Simulation summary

crystal & symmetry & case & theory & result \\
\hline
RuSbS & P2_1/c & at a temperature of 300 K & r2SCAN meta-GGA & lattice component of thermal conductivity (κ_l) 21 W m⁻¹ K⁻¹; κ_lat without phonon-isotope scattering 22 W m⁻¹ K⁻¹; lattice contribution to the thermal conductivity with 100 nm grains 9.1 W m⁻¹ K⁻¹; phonon thermal diffusivity D_ph 11 mm²/s; volumetric heat capacity at constant volume 2.00 MJ/(m³ K); heat-capacity-weighted anharmonic linewidth (% of frequency) 0.36 \\
La2HfO5 & Pnma & at 300 K & r2SCAN meta-GGA & lattice component of thermal conductivity (κ_l) 5.4 W m⁻¹ K⁻¹; κ_lat without phonon-isotope scattering 5.4 W m⁻¹ K⁻¹; lattice contribution to the thermal conductivity with 100 nm grains 3.3 W m⁻¹ K⁻¹; phonon thermal diffusivity D_ph 2.6 mm²/s; volumetric heat capacity at constant volume 2.07 MJ/(m³ K); heat-capacity-weighted anharmonic linewidth (% of frequency) 2.4 \\
In2SiO5 & Pnnm & at a temperature of 300 K & r2SCAN meta-GGA & phonon thermal conductivity along the a axis 4.7 W m⁻¹ K⁻¹; κ_ph ∥ b 7.1 W m⁻¹ K⁻¹; κ_L,c 7.3 W m⁻¹ K⁻¹ \\
CoAuS2 & R-3m & at 600 K & r2SCAN meta-GGA & lattice component of thermal conductivity (κ_l) 14 W m⁻¹ K⁻¹; κ_lat without phonon-isotope scattering 14 W m⁻¹ K⁻¹; lattice contribution to the thermal conductivity with 100 nm grains 9.4 W m⁻¹ K⁻¹; phonon thermal diffusivity D_ph 5.9 mm²/s; volumetric heat capacity at constant volume 2.36 MJ/(m³ K); heat-capacity-weighted anharmonic linewidth (% of frequency) 5.6 \\
Ca6Sn2Ge & P-62m & at a temperature of 600 K & r2SCAN meta-GGA & phonon thermal conductivity along the a axis 0.72 W m⁻¹ K⁻¹; κ_ph ∥ b 0.72 W m⁻¹ K⁻¹; κ_L,c 0.79 W m⁻¹ K⁻¹ \\
PdO2 & P6_3mc & at a temperature of 600 K & r²SCAN+rVV10 & phonon thermal conductivity along the a axis 140 W m⁻¹ K⁻¹; κ_ph ∥ b 140 W m⁻¹ K⁻¹; κ_L,c 2.4 W m⁻¹ K⁻¹ \\
InF2 & C2/c & at 300 K & r2SCAN meta-GGA & lattice component of thermal conductivity (κ_l) 1.0 W m⁻¹ K⁻¹; κ_lat without phonon-isotope scattering 1.0 W m⁻¹ K⁻¹; lattice contribution to the thermal conductivity with 100 nm grains 0.92 W m⁻¹ K⁻¹; phonon thermal diffusivity D_ph 0.44 mm²/s; volumetric heat capacity at constant volume 2.25 MJ/(m³ K); heat-capacity-weighted anharmonic linewidth (% of frequency) 8.0 \\
VRhAs & Pnma & at a temperature of 300 K & r2SCAN meta-GGA & lattice component of thermal conductivity (κ_l) 7.9 W m⁻¹ K⁻¹; κ_lat without phonon-isotope scattering 7.9 W m⁻¹ K⁻¹; lattice contribution to the thermal conductivity with 100 nm grains 5.2 W m⁻¹ K⁻¹; phonon thermal diffusivity D_ph 3.0 mm²/s; volumetric heat capacity at constant volume 2.61 MJ/(m³ K); heat-capacity-weighted anharmonic linewidth (% of frequency) 0.81 \\